Simulation summary

intermetallic Fe4Ni (Fmmm), +2% biaxial strain in the (001) plane, other dimensions held / EAM (force field) / energy relative to the unstrained cell: 10.54 meV/atom / mean in-plane stress, positive in tension: 6.913 GPa
S1 Te1 Ti1, 2D slab, +2% biaxial strain in its plane / PET-OMAD-S (machine-learned potential) / energy relative to the unstrained cell: 6.821 meV/atom / mean in-plane stress, positive in tension: 1.477 N/m
ordered Hf0.6Zr0.4N (R-3m), -0.75% biaxial strain in the (0001) plane / MACE-MPA-0 (machine-learned potential) / energy relative to the unstrained cell: 1.771 meV/atom / mean in-plane stress, positive in tension: -3.201 GPa
PtCoO2 delafossite, -2.25% biaxial strain in the (0001) plane / PET-MAD-S 1.6 (machine-learned potential) / energy relative to the unstrained cell: 16.95 meV/atom / mean in-plane stress, positive in tension: -12.00 GPa
AlN (F-43m), +1% biaxial strain in the (111) plane / vdW-DF-C09 / energy relative to the unstrained cell: 3.059 meV/atom / mean in-plane stress, positive in tension: 4.536 GPa
Mg1 Pb2 S2 Se1 (P-3m1), +3% biaxial strain in the (0001) plane / PBE / energy relative to the unstrained cell: 11.53 meV/atom / mean in-plane stress, positive in tension: 2.430 GPa
intermetallic TaMo (R-3m), +1.5% biaxial strain in the (0001) plane / r2SCAN (remark: doubtful) / energy relative to the unstrained cell: 6.595 meV/atom
enargite (Cu3AsS4), +1.6% biaxial strain in the (001) plane / PBEsol+D3(BJ) / energy relative to the unstrained cell: 4.395 meV/atom / mean in-plane stress, positive in tension: 2.532 GPa
ordered CdS0.2Te0.8 (R3m), -0.8% uniaxial strain along [11-20] / Stillinger-Weber (force field) / energy relative to the unstrained cell: 0.390 meV/atom / uniaxial stress, positive in tension: -0.471 GPa
Hf2 S7 Se1 Sn2 (Cm), +2% uniaxial strain along [001] / r2SCAN / energy relative to the unstrained cell: 1.871 meV/atom / uniaxial stress, positive in tension: 1.307 GPa
CoNi4Si10 (cobalt nickel silicide) (Immm), +2.4% biaxial strain in the (001) plane, other dimensions held / PBEsol (remark: doubtful) / energy relative to the unstrained cell: 16.17 meV/atom
CsRbSnI6 (cesium rubidium tin iodide) (F-43m), -1.5% biaxial strain in the (111) plane / PET-OMat-S (machine-learned potential) / energy relative to the unstrained cell: 1.224 meV/atom / mean in-plane stress, positive in tension: -0.269 GPa
C1 N2 Nb2 Ta1 (P-6m2), +1.5% biaxial strain in the (0001) plane / PET-MAD-S 1.6 (machine-learned potential) / energy relative to the unstrained cell: 9.822 meV/atom / mean in-plane stress, positive in tension: 9.065 GPa
ordered In0.5Ga0.5Se (R3m), -2.4% biaxial strain in the (0001) plane / PBEsol+D3(BJ) / energy relative to the unstrained cell: 9.998 meV/atom / mean in-plane stress, positive in tension: -2.657 GPa
Al2O3 (aluminum oxide) (R3m), -3% biaxial strain in the (0001) plane / rigid-ion Morse (force field) / energy relative to the unstrained cell: 29.62 meV/atom / mean in-plane stress, positive in tension: -18.93 GPa
SnCdS2 (tin cadmium sulfide) (P4/mmm), +3% uniaxial strain along [100], other dimensions held / PET-OMAD-S (machine-learned potential) / energy relative to the unstrained cell: 6.009 meV/atom / uniaxial stress, positive in tension: 2.865 GPa